{"formula": "Sn6S5(010) surface", "sg": "C2/m", "xc": "r2SCAN+rVV10", "surface energy [J/m2]": 0.31}
{"formula": "La2PSe(10-14) surface", "sg": "R-3m", "xc": "r²SCAN", "surface energy [J/m2]": 0.66}